Al1 Ge1 Te3 (space group R-3)
functional: r2SCAN+rVV10
shear modulus μ: 18 GPa
elastic modulus (E): 45 GPa